When TiFeGe (P-62m) is calculated with r2SCAN, the volume is 14.1 Å³/atom.
We ran r2SCAN on As3CS3Y8 (R-3m) and found that its field gradient Vzz (S) is -1.10 ×10²¹ V/m², its field gradient's asymmetry (S) is 0.24, its quadrupole coupling size (S) is 1.85 MHz and its highest NQR line (S) is 0.934 MHz.
When 151Eu Mössbauer spectroscopy of Cu2EuGa3 (P6/mmm) is calculated with r2SCAN, the isomer shift against EuF3 (Eu) is -8.5 mm/s, the quadrupole coupling (Eu) is 9.54 mm/s, the field gradient Vzz (Eu) is 7.59 ×10²¹ V/m² and the field gradient's asymmetry (Eu) is 0.00.
We ran r2SCAN on NbTa2Ti8 (C2/m) and found that its resistivity times mean free path along worst axis is 14.8 ×10⁻¹⁶ Ω m² and its spin polarisation of current is -3 %.
We ran r2SCAN on 197Au Mössbauer spectroscopy of AuCuInSc (F-43m) and found that its quadrupole splitting (Au) is 0.00 mm/s.
We ran r2SCAN + spin-orbit coupling on CsThTe2Br (P21/m) and found that its valence spin splitting is 0.00 meV, its valence spin splitting coefficient α is 0.00 eV Å, its conduction spin splitting is 0.00 meV and its conduction spin splitting coefficient α is 0.00 eV Å.
We ran r2SCAN+U shifted to the HSE06 gap on KTl2UCl6 (C2/m) and found that its refractive index at long wavelengths is 1.79, its electronic permittivity is 3.21, its refractive index at 589 nm is 1.85, its birefringence at long wavelengths is 0.022, its birefringence at 589 nm is 0.024 and its onset of direct absorption at 1 per μm is 2.85 eV.
When La3NiPt (C2/m) is calculated with r2SCAN, the states at Fermi level with spin-orbit coupling is 0.91 per eV per atom and the cohesive energy with spin-orbit coupling is 4.84 eV/atom.
When Al6AuNi5 (Cmmm) is calculated with r2SCAN, the states at Fermi level with spin-orbit coupling is 0.34 per eV per atom.
We ran r2SCAN on Si2SrZn4 (Cmmm) and found that its electrons per atom (filled shells, Zn 3d) is 10, its band centre from the Fermi level (filled shells, Zn 3d) is -7.99 eV, its electrons per atom (filled shells, Si 3p) is 3.8 and its band centre from the Fermi level (filled shells, Si 3p) is -3.44 eV.
We ran r2SCAN+U on LaAcCr2O8 (I-4m2) and found that its electron mass (along c) is 1.2 m_e.
We ran r2SCAN on AgF2 (Cmce) and found that its field gradient Vzz (Ag) is -11.9 ×10²¹ V/m², its field gradient's asymmetry (Ag) is 0.11, its field gradient Vzz (F) is 14.5 ×10²¹ V/m² and its field gradient's asymmetry (F) is 0.37.